We ran HSE06-D3(BJ)//r²SCAN+rVV10 on the reaction Y* + 3 F* + 2 HCl(g) → Y vacancy + YFCl2(g) + 2 HF(g) at a top Y atom (originally bonded to 3 O and 3 F) on bixbyite-structure Y2O3(111) fluorinated to 3.1 F per nm² (surface unit cell of 1.94 nm²) (remark: r2SCAN+rVV10 missed its lab check on which materials etch) and found that its overall reaction energy per atom removed is 8.47 eV. When Al on In's site with added H near the interface of amorphous Al2O3 on bixbyite In2O3(001) (6.6 Å into the bixbyite In2O3 from interface 1) is calculated with TASK (remark: one site in one model; shallow levels aren't counted), the stable charge across the gap of bixbyite In2O3 is 1 e. When Gd-doped tetragonal (P42/nmc) ZrO2 with Gd on 12.5% of cation sites and compensating vacancies on 3.12% of O sites (zero stress, one Zr28Gd4O62 special quasirandom structure (SQS)) is calculated with r²SCAN+rVV10, the volume per cation site is 34.12 Å³. We ran HSE06 on r²SCAN geometries on a Ga atom (bonded to 4 O; 2.95 Å from the defect) at interstitial H (charge +1; as a hydroxyl; nearest metals In at 2.7 Å, In at 2.8 Å, In at 2.8 Å, Ga at 3.0 Å and In at 3.2 Å) in a-In-Ga-O (cation ratio In:Ga = 3:1) (remark: such values missed their lab check; a learned potential made the glass; includes a lasting rearrangement of the glass) and found that its quadrupole coupling C_Q of ⁷¹Ga is 18.3 MHz. When the gas-phase dissociative ionization e⁻ + ScCl3(OMe2) → ScCl2(OMe2) + Cl⁺ + 2 e⁻ is calculated with r²SCAN-D4//ωB97X-D3(BJ) (remark: not checked against measurements), the thermochemical threshold energy at 0 K is 18.31 eV. We ran ωB97M-V//ωB97X-D3(BJ) on the gas-phase ion-pair formation e⁻ + SnMe3(OCH2CF3) → SnMe2(OCH2CF3)⁺ + CH3⁻ + e⁻ (remark: not checked against measurements) and found that its thermochemical threshold energy at 0 K is 9.44 eV. We ran HSE on wurtzite GaN with Ca on 16.7% of the cation sites and Nb on 8.33% of the cation sites (stress-free, one quasi-random Ga36Ca8Nb4N48 cell) (remark: not checked against measurements) and found that its longitudinal sound speed along c at open circuit is 6.98 km/s. When tetragonal (P42/nmc) HfO2 co-doped with 12.5 at.% La and 12.5 at.% Ta (cation basis) (zero stress, one Hf24La4Ta4O64 special quasirandom structure (SQS)) is calculated with r²SCAN+rVV10 (remark: the tetragonal cell is distorted, and is tetragonal only on average), the density is 9.881 g/cm³ and the effective polar phonon frequency is 227 cm-1. When an O vacancy (charge 0; 5.4 Å into the amorphous Al2O3 from the interface; nearest its centre are Al at 1.6 Å, Al at 1.6 Å and Al at 2.3 Å) in a stack of a-Al2O3/(-201) β-Ga2O3 heterostructure is calculated with PBEsol on HSE06 geometries (remark: atoms' shifts narrowly missed their lab check; one small model of the interface; the glass has partly ordered), the initial-state O 1s binding-energy shift caused by the defect (one atom 3.2 Å from the defect's centre, the 3rd highest in value of 3 sorts there) is -0.55 eV, the initial-state O 1s binding-energy shift caused by the defect (one atom 3.2 Å from the defect's centre, the 2nd highest in value of 3 sorts there) is -0.28 eV, the initial-state O 1s binding-energy shift caused by the defect (one atom 3.2 Å from the defect's centre, the highest in value of 3 sorts there) is -0.15 eV, the initial-state Al 2p binding-energy shift caused by the defect (one atom 3.4 Å from the defect's centre) is -0.11 eV and the initial-state O 1s binding-energy shift caused by the defect (one atom 3.5 Å from the defect's centre) is -0.54 eV. We ran rev-vdW-DF2 on the loss of one I atom from adsorbed Ti(NH3)I3 to the N/Ti-terminated TiN(100) surface, leaving Ti(NH3)I2* and I* (remark: this method puts whole depositions too far uphill) and found that its reaction energy (each species adsorbed separately) is 0.62 eV. When a C atom (bonded to 3 H and N; one of 8 alike) of intact adsorbed Mo(NMe2)4 on Ru(0001)-p(2×2)-O (θ = 1/4, hcp sites) (at a coverage of 0.99/nm²) is calculated with RPBE ΔSCF on r²SCAN+rVV10 geometries (remark: not checked against measurements; partly dissociated, with a bond stretched by over 18%), the core-level C 1s binding-energy shift (relative to C bonded to 3 H and N in gaseous Mo(NMe2)4, after adding the adsorbate-free surface's work function) is -0.54 eV. When the gas-phase dissociation AlCl2(NEtMe) → AlCl(NEtMe) + Cl is calculated with B2GP-PLYP-D3(BJ)//ωB97X-D3(BJ) (remark: not checked against measurements), the bond dissociation energy at 0 K is 5.06 eV. When the gas-phase dissociative electron attachment e⁻ + AlMe2(nPr) → AlMe2⁻ + nPr is calculated with PBE0-D3(BJ)//ωB97X-D3(BJ) (remark: not checked against measurements), the thermochemical threshold energy at 0 K is 2.37 eV. We ran harmonic transition-state theory on r²SCAN+rVV10//rev-vdW-DF2 on CNH* → NH* + C* on the Si-terminated C49-TiSi2(021) surface (a < c < b) (remark: the same calculation in rev-vdW-DF2 missed its lab check on barriers) and found that its log10 of the forward rate constant in s⁻¹ (200 °C) is 5.6, its log10 of the forward rate constant in s⁻¹ (300 °C) is 6.9, its log10 of the forward rate constant in s⁻¹ (400 °C) is 7.9 and its log10 of the backward rate constant in s⁻¹ (300 °C, per site at unit coverages) is -6.0. We ran r²SCAN on an In atom (bonded to 5 O; 2.62 Å from the defect) at interstitial H (charge +1; as a hydroxyl; nearest metals Zn at 2.4 Å, In at 2.5 Å, Zn at 2.6 Å, In at 2.6 Å and In at 2.7 Å) in a-In-Zn-O (cation ratio In:Zn = 1:1) (remark: such values missed their lab check, which had only other elements; a learned potential made the glass) and found that its quadrupole coupling C_Q of ¹¹⁵In is 264 MHz and its field-gradient asymmetry η is 0.55. We ran GGA-PBEsol on Hf replacing Ni in B2 NiAl (remark: not checked against measurements) and found that its isotropic principal value of the elastic dipole (positive if it expands the crystal) is 16.8 eV. We ran LDA on a parallel bilayer of InSe sliding from AbbA BccB to AbbA CaaC stacking (at -4% biaxial strain, sites lettered from the bottom, anions in capitals) (remark: the same calculation in r2SCAN+rVV10 missed its lab check) and found that its width of a shear domain wall (Frenkel-Kontorova model) is 3.77 nm. When the reaction Mn* + 2 Hacac(g) → Mn vacancy holding 2 H + Mn(acac)2(g) at a top Mn atom (originally bonded to 5 O) on bare MnO(100) (1.35 nm² cell) is calculated with rev-vdW-DF2//r²SCAN+rVV10 (remark: r2SCAN+rVV10 missed its lab check on which materials etch), the overall reaction energy per atom removed is -0.42 eV. When aqueous-phase scission of the germanium–silicon bond in GeH(GeH3)(SiH3)-SiH3 (a molecular model for SiGe) by the F⁻ ion (3 extra explicit H2O, [etchant] = 1 M, direct, adduct-free alternative to the lowest pathway found) is calculated with LC-ωPBE-D3(BJ)/SMD//B3LYP-D4 (remark: this method missed its lab check; rough, as a constrained structure stands in for a saddle; ωB97M-V's barriers for Ge and SiGe are far above those from measured etch rates), the Gibbs energy barrier at 25 °C (largest rise from the reactants or any minimum reached first) is 196.3 kJ/mol. When a freestanding (010)-oriented monoclinic ZrO2 (P21/c) thin film with a thickness of 6 cation layers (H2O uptake: 3 per 27 Å² per face) is calculated with one-shot HSE06 on r²SCAN+rVV10 orbitals and geometries (remark: not checked against measurements; some molecules are loosely bound and turn easily; sensitive to the arrangement of H; the k-mesh can miss a band edge), the electron affinity (from the bulk band edge, mean of both faces) is 1.19 eV. When the gas-phase reaction WO2F2 → WOF2 + O is calculated with a collision-limit estimate on CCSD(T)//PBE0-D3(BJ) with Lindemann falloff (remark: not checked against measurements; the products need a change of spin), the log10 of an upper bound on the rate constant in s⁻¹ (300 °C, in 100 Pa of N2) is -44.4. When a hafnium film strained to the in-plane lattice constant of bare TiN(100) (3 monolayers) is calculated with r²SCAN+rVV10, the work function is 4.30 eV, the shortest distance from the first layer to substrate N is 2.20 Å, the magnitude of the top layer's Hirshfeld spin moment per atom is 0.40 μB and the top layer's d-band centre relative to the Fermi level is 1.72 eV. We ran B3LYP-D4/C-PCM with no outer waters on aqueous [Cu(C2H3N3)(H2O)2]⁺ (T-shaped, singlet, ligand bound by 1 ring N, protonated at ring N; ligand, in any protonation state: 1,2,3-triazole) and found that its highest harmonic wavenumber is 3820 cm-1. When As on B's site in h-BN (space group P63/mmc) is calculated with HSE (remark: a charge may not be stable), the zero phonon line (electron capture at charge +1) is 4.66 eV, the relaxation energy (electron capture at charge +1) is 0.84 eV, the mean phonon energy (electron capture at charge +1) is 94 meV, the lower bound on the Huang Rhys factor (electron capture at charge +1) is 9.0, the classical barrier to nonradiative capture (electron capture at charge +1) is 4.31 eV and the emission peak if radiative (electron capture at charge +1) is 3.82 eV. We ran LAK + Boltzmann transport with a constant relaxation time on hexagonal close-packed Pb (structure optimized with r2SCAN) (remark: the same calculation in r2SCAN missed its lab check on Hall coefficients for a constant mean free path; a component's sign depends on the scattering that is assumed) and found that its ordinary weak-field Hall coefficient at 295 K (negative if electron-like) (field along a) is -0.090 ×10⁻¹⁰ m³/C, its ordinary weak-field Hall coefficient at 295 K (negative if electron-like) (field along c) is 0.182 ×10⁻¹⁰ m³/C and its ordinary weak-field Hall coefficient at 295 K (negative if electron-like) (averaged over directions) is 0.000 ×10⁻¹⁰ m³/C. When a freestanding (011)-oriented nonpolar Pbcn HfO2 thin film with a thickness of 5 cation layers (indexed with a = 4.9 Å, b = 5.7 Å, c = 5.2 Å, no adsorbates) is calculated with r²SCAN+rVV10 (remark: not checked against measurements; it may have no barrier to the lower form; only metastable), the polar displacement of the cations relative to the anions in the film's middle (in-plane magnitude) is 0.045 Å and the polar displacement of the cations relative to the anions in the film's middle (out-of-plane magnitude) is 0.000 Å. When a two-atom system of uncharged Hf and Re in free space (lowest state found, E(AB) − E(A) − E(B)) is calculated with scalar-relativistic Hartree-Fock (remark: not checked against measurements), the interaction energy (1 Å apart) is 264.5 eV. We ran PBEsol ΔSCF on r²SCAN+rVV10 geometries on a surface Ir atom (bonded to O and 9 Ir, and to Zr of the adsorbate; 1.3 Å below the adsorbate-free surface's top heavy atom) beside intact adsorbed Zr(NMe2)4 on Ir(111), with a quarter layer of O in fcc hollows (2×2) (coverage 0.98 per nm²) (remark: its lab check passed, but had no case like this) and found that its core-level Ir 4f7/2 binding energy (from the Fermi level, calibrated to one measured line) is 60.72 eV and its core-level Ir 4f7/2 binding-energy shift (relative to the substrate's own line) is -0.09 eV. When the gas-phase reaction AlI2 → AlI + I is calculated with r²SCAN-D4//PBE0-D3(BJ) (remark: not checked against measurements), the bond dissociation enthalpy at 298 K is 190.1 kJ/mol. We ran a collision-limit estimate on ωB97M-V//PBE0-D3(BJ) on the gas-phase reaction [La(NCO)3]2 → 2 La(NCO)3 (remark: not checked against measurements; unsure, as CCSD(T) disagrees; the dimer is a loose pair) and found that its log10 of an upper bound on the high-pressure rate constant in s⁻¹ (200 °C) is -10.5, its log10 of an upper bound on the high-pressure rate constant in s⁻¹ (300 °C) is -5.1 and its log10 of an upper bound on the high-pressure rate constant in s⁻¹ (400 °C) is -1.3. We ran optB86b-vdW on r²SCAN geometries on Mn diffusing by the vacancy mechanism in Ti2N (space group P42/mnm) (substituting for Ti, as a complex with a vacant Ti site) and found that its magnetic moment of Mn (at the transition state) is 1.73 μB. We ran r²SCAN-D4//ωB97X-D3(BJ) on gaseous MgH(OH) (name: hydrido(hydroxo)magnesium) (remark: not checked against measurements) and found that its vertical ionization energy is 10.00 eV, its adiabatic ionization energy (the cation is rearranged) is 7.19 eV, its adiabatic electron affinity is 0.32 eV and its anion vertical detachment energy is 0.79 eV.